Computed values

| crystal | symmetry | theory | result |
|---|---|---|---|
| Cl8Ga2Pt | C2/m | r2SCAN+rVV10 | density-of-states mass of conduction electrons 14 m₀; Nc at room temperature 1.3e+21 cm⁻³; energy of the next conduction band above the lowest one 1.66 eV; hole mass 8.5 m₀; valence band DOS mass 17 m₀; effective density of states at the valence band edge at room temperature 1.8e+21 cm⁻³ |
| AsCs4K2Sb | P-6m2 | r2SCAN+rVV10 | density-of-states mass of conduction electrons 0.21 m₀; Nc at room temperature 2.4e+18 cm⁻³; energy of the next conduction band above the lowest one 1.48 eV; hole mass 2.3 m₀; valence band DOS mass 4.5 m₀; effective density of states at the valence band edge at room temperature 2.4e+20 cm⁻³ |
| KVO(AsO4) | Pna21 | r2SCAN+U | density-of-states mass of conduction electrons 5.0 m₀; Nc at room temperature 2.8e+20 cm⁻³; separation between the lowest conduction band and the next one of the same spin 0.00 eV; opposite-spin CB edge relative to the overall CB minimum 0.80 eV; hole mass 17 m₀; valence band DOS mass 6.1 m₀ |
| MnO4Pb2 | P-421c | r2SCAN+U | density-of-states mass of conduction electrons 3.8 m₀; Nc at room temperature 1.9e+20 cm⁻³; separation between the lowest conduction band and the next one of the same spin 0.00 eV; hole mass 6.5 m₀; valence band DOS mass 4.0 m₀; effective density of states at the valence band edge at room temperature 2e+20 cm⁻³ |
| K3LuO6Sb2 | P-3m1 | r²SCAN | density-of-states mass of conduction electrons 1.1 m₀; Nc at room temperature 3e+19 cm⁻³; energy of the next conduction band above the lowest one 1.16 eV; hole mass 1.2 m₀; valence band DOS mass 1.1 m₀; effective density of states at the valence band edge at room temperature 3e+19 cm⁻³ |
| ClO5PRb6 | F-43m | r²SCAN | density-of-states mass of conduction electrons 0.47 m₀; Nc at room temperature 8.1e+18 cm⁻³; energy of the next conduction band above the lowest one 1.63 eV; hole mass 24 m₀; valence band DOS mass 37 m₀; effective density of states at the valence band edge at room temperature 5.7e+21 cm⁻³ |
| Ca(N3)2 | Fddd | r²SCAN | density-of-states mass of conduction electrons 1.0 m₀; Nc at room temperature 2.5e+19 cm⁻³; energy of the next conduction band above the lowest one 0.54 eV; hole mass 5.0 m₀; valence band DOS mass 13 m₀; effective density of states at the valence band edge at room temperature 1.2e+21 cm⁻³ |
| BaBe2F8Tl2 | R-3m | r2SCAN+rVV10 | density-of-states mass of conduction electrons 3.9 m₀; Nc at room temperature 1.9e+20 cm⁻³; energy of the next conduction band above the lowest one 0.61 eV; hole mass 4.2 m₀; valence band DOS mass 17 m₀; effective density of states at the valence band edge at room temperature 1.8e+21 cm⁻³ |
| O7Rb2Se3 | P-1 | r²SCAN | density-of-states mass of conduction electrons 8.6 m₀; Nc at room temperature 6.3e+20 cm⁻³; energy of the next conduction band above the lowest one 0.00 eV; hole mass 9.2 m₀; valence band DOS mass 8.7 m₀; effective density of states at the valence band edge at room temperature 6.5e+20 cm⁻³ |
| RbScCl4 | Pbcn | r2SCAN+rVV10 | density-of-states mass of conduction electrons 17 m₀; Nc at room temperature 1.8e+21 cm⁻³; energy of the next conduction band above the lowest one 0.00 eV; hole mass 6.1 m₀; valence band DOS mass 7.4 m₀; effective density of states at the valence band edge at room temperature 5e+20 cm⁻³ |
| O5VY2 | C2/c | r2SCAN+U | density-of-states mass of conduction electrons 12 m₀; Nc at room temperature 1e+21 cm⁻³; separation between the lowest conduction band and the next one of the same spin 0.00 eV; opposite-spin CB edge relative to the overall CB minimum 0.69 eV; hole mass 10 m₀; valence band DOS mass 6.2 m₀ |
| NpPuO6 | P-1 | r2SCAN+rVV10 | density-of-states mass of conduction electrons 9.5 m₀; Nc at room temperature 7.4e+20 cm⁻³; separation between the lowest conduction band and the next one of the same spin 0.29 eV; hole mass 10 m₀; valence band DOS mass 11 m₀; effective density of states at the valence band edge at room temperature 8.5e+20 cm⁻³ |